DFT results

Q: What does r2SCAN+rVV10//rev-vdW-DF2 give for the reaction cyclo[CH(O)CHCHCHCHCH]* → C6H6* + O* on Ru(10-15) (remark: the same calculation in rev-vdW-DF2 missed its lab check)?
A: The transition-state energy relative to the adsorbed reactant is 0.60 eV.

Task: estimate the rev-vdW-DF2 result for breakdown of Al(CH₃)Cl already adsorbed on copper (111) into AlCl* and CH₃* (remark: this method missed its lab check).
Answer: transition-state energy relative to the adsorbed reactant 0.80 eV

Task: estimate the rev-vdW-DF2 result for the surface reaction Ti(NH₂)Br₄_ads → Ti(NH₂)Br₃_ads + Br_ads on TiN(100), N/Ti termination (remark: this method missed its lab check).
Answer: transition-state energy relative to the adsorbed reactant 0.49 eV

Task: estimate the optB88-vdW//rev-vdW-DF2 result for the reaction AlH3Cl* → AlH2Cl* + H* on Mo(110) (remark: the same calculation in rev-vdW-DF2 missed its lab check; a bond is so stretched that an adsorbate may be little more than its pieces; the program warned about an electronic state; the barrier may be too low, as DFT didn't follow the whole path).
Answer: transition-state energy relative to the adsorbed reactant 0.42 eV